Calculations on missing O atom near the interface of amorphous SiO2 with amorphous InGaZnO4 (1.2 Å into the amorphous InGaZnO4 from interface 2, total charge +1, reaction: H in the O vacancy → the vacancy + H on a nearby anion) with r2SCAN + transition-state theory with a kT/h prefactor (remark: one path at one site in one model; not checked against measurements) yield a lg(k_f/s⁻¹), ZPE-corrected, at 125 °C of 0.9 and a lg(k_f/s⁻¹), ZPE-corrected, at 400 °C of 6.1.
Calculations on intact In–O bond near the amorphous Al2O3/amorphous InGaZnO4 interface (2.0 Å into the amorphous InGaZnO4 from interface 1, total charge 0, reaction: In-O + NH3 → In-NH2 + H-O) with HSE06 + transition-state theory with a kT/h prefactor (remark: one path at one site in one model; the bonds that change differ from those named; an end point may not be fully relaxed; more than one step, with one saddle converged; not checked against measurements) yield a lg(k_f/s⁻¹), ZPE-corrected, at 125 °C of 3.4 and a lg(k_f/s⁻¹), ZPE-corrected, at 400 °C of 7.5.